DFT results

## CH<sub>3</sub>C(C)O* → CH<sub>3</sub>CC* + O* on Ru/Si-terminated RuSi(110) with the CsCl structure
RPBE//rev-vdW-DF2 results
remark: not checked against measurements
reaction energy (each species adsorbed separately): 0.18 eV

## cyclo[CH<sub>2</sub>CH<sub>2</sub>CH<sub>2</sub>CHCH]* → cyclo[CH<sub>2</sub>CH<sub>2</sub>CHCHCH]* + H* on Ru(10-15)
optB88-vdW//rev-vdW-DF2 results
remark: not checked against measurements
reaction energy (each species adsorbed separately): -0.47 eV

## rutile germanium oxide, N<sub>O</sub>–V<sub>O</sub>, charge -1, atom: O with 3 Ge at 1.83 to 1.91 Å, 2.5 Å from the defect
r2SCAN results
Bader charge of O (ground state): -1.28 e
change in the Bader charge of O (from the perfect crystal): 0.01 e

## centrosymmetric orthorhombic (Pbcn) HfO<sub>2</sub> with Fe dopants on 12.5% of the metal sites and dopant-compensating vacancies on 3.12% of the O sites, fully relaxed Hf<sub>28</sub>Fe<sub>4</sub>O<sub>62</sub> supercell, one special quasi-random structure
r2SCAN+rVV10 results
volume per cation site: 35.62 Å³
net spin moment of the cell (from a start with parallel spins): 20 μB

## ZrO2 (Pca21), S on O's site, on the 4a site with 3 Zr + 1 O neighbours at a mean 2.23 Å
HSE06 results
remark: the host's gap may be too narrow
transition level above valence band (+4/+2): 1.52 eV
transition level below conduction band (+4/+2): 4.01 eV
transition level above valence band (+2/0): 2.01 eV
transition level below conduction band (+2/0): 3.51 eV

## Ca-doped InGaZnO<sub>4</sub> (R3m, 11.1% of Zn sites substituted, 1.4×10²¹ cm⁻³), Ga and Zn on separate crystal planes, periodically arranged neutral dopants, cell fixed to the undoped r2SCAN one, spin-orbit interaction omitted
TASK on r2SCAN geometries results
remark: not checked against measurements
dopant scattering potential for electrons (rms matrix element times cell volume, between states 0.73 Å⁻¹ apart and 1.51 eV from the band edge): 30 eV Å³

## otherwise H-covered Si(001)-2×1 with rebonded SB steps, reaction GeH3SiH3(g) → GeH2SiH3* + H* (dissociative adsorption) at two neighbouring rebonded atoms at a step's foot (bare Si and bare Si), 4.73 nm² cell
HSE06-D3(BJ)//r2SCAN+rVV10 results
remark: r2SCAN+rVV10 missed its lab check on barriers
activation barrier (from the adsorbed state): 0.02 eV
transition-state energy (relative to the separated reactants): -0.63 eV
reverse barrier: 2.29 eV
overall barrier (largest rise from any state to a later one): 0.02 eV

## bare TiN(100) versus amorphous Si3N4 with 4.3 NH2 and 4.3 NH per nm², initial uptake of (1-ethyl-1,4-cyclohexadiene)(ethylbenzene)ruthenium after the inhibitor acetic acid (100 Pa; a full layer wherever it stays), precursor at 10 Pa
transition-state theory on r2SCAN+rVV10 (no better than guessing on published processes) results
remark: this method missed its lab check on sticking probabilities; first steps on ideal surfaces, not a film's selectivity; one patch of a glass that a learned potential made; the slab has a lower form; this approach missed its lab check on selectivity; uptake on Si3N4 is rough; uptake on TiN(100) may be too low
log10 of the uptake rate on TiN(100) over that on Si3N4 (150 °C): -32.8
log10 of the uptake rate on TiN(100) over that on Si3N4 (250 °C): -26.9
log10 of the uptake rate on TiN(100) over that on Si3N4 (350 °C): -22.8

## gas-phase reaction Ga(NEtMe)3 → Ga(NHMe)(NEtMe)2 + C2H4
transition-state theory on ωB97M-V//PBE0-D3(BJ) results
remark: not checked against measurements
log10 of the high-pressure rate constant in s⁻¹ (200 °C): -16.8
log10 of the high-pressure rate constant in s⁻¹ (300 °C): -11.5
log10 of the high-pressure rate constant in s⁻¹ (400 °C): -7.8

## gas-phase release of a singly charged bromine cation from NBr<sub>3</sub>⁺ to form NBr<sub>2</sub>
ωB97M-V//ωB97X-D3(BJ) results
remark: not checked against measurements
dissociation energy at 0 K: 3.83 eV

## the gas-phase dissociative electron attachment e⁻ + OsI2 → OsI + I⁻
CCSD(T)//ωB97X-D3(BJ) results
remark: not checked against measurements; includes a large, rough spin-orbit shift
thermochemical threshold energy at 0 K: 0.06 eV

## amorphous oxide with a metal composition of In:Ga:Zn = 2:1:3, Ga atom (neighbours O at 1.84, 1.86 and 1.86 Å; nearest metal Zn at 3.02 Å; 1.82 Å from the defect) with the most spin in its sphere at an O vacancy (charge +1; the missing O was bonded to 1 In, 1 Ga and 2 Zn; nearest metals Ga at 1.8 Å, Zn at 2.2 Å, Zn at 2.3 Å, In at 2.5 Å and Zn at 3.5 Å)
r2SCAN results
remark: not checked against measurements; a learned potential made the glass; this method's Ga and In couplings were 30 to 70% too small in two measured radicals; the isotropic part lacks core polarization; this form is never the stable one in HSE06
isotropic ⁶⁹Ga hyperfine coupling: 1417 MHz
principal ⁶⁹Ga hyperfine value (smallest in size): 1354 MHz
principal ⁶⁹Ga hyperfine value (middle in size): 1356 MHz
principal ⁶⁹Ga hyperfine value (largest in size): 1540 MHz

## transition state for the gas-phase protolysis reaction B(CH<sub>3</sub>)<sub>3</sub> + HCl → BCl(CH<sub>3</sub>)<sub>2</sub> + CH<sub>4</sub>, singlet pathway
ωB97X-D3(BJ) results
magnitude of the imaginary frequency: 1002 cm-1
B-H distance (additional bond between the two reactants): 1.48 Å
B-H Mayer bond order (additional bond between the two reactants): 0.16
total Hirshfeld charge on the first reactant's atoms: 0.04 e

## V_O centre in the near-interface region of the SiO<sub>2</sub>/4H-SiC(11-20) system, within a-SiO<sub>2</sub>, 2.2 Å beyond interface 2, first shell of 2 Si
r2SCAN results
remark: one site in one model; one charge is only metastable; not converged with the cell's size; the same calculation in HSE06 missed its lab check
transition level above valence band of 4H-SiC (+2/0): -0.80 eV

## zincblende carborundum, B<sub>C</sub>–B<sub>Si</sub>, minimum-energy configuration at every charge state
r2SCAN results
remark: one charge would lose its carrier to a band; not checked against measurements
transition level above valence band (+1/0): -0.11 eV
pressure coefficient of the transition level's height above the valence band (+1/0): 3 meV/GPa
pressure coefficient of the transition level's depth below the conduction band (+1/0): -6 meV/GPa

## *CH<sub>3</sub>NH → *CH<sub>3</sub>N + *H over Co(0001)
r2SCAN+rVV10//rev-vdW-DF2 results
remark: not checked against measurements
reaction energy (each species adsorbed separately): -0.46 eV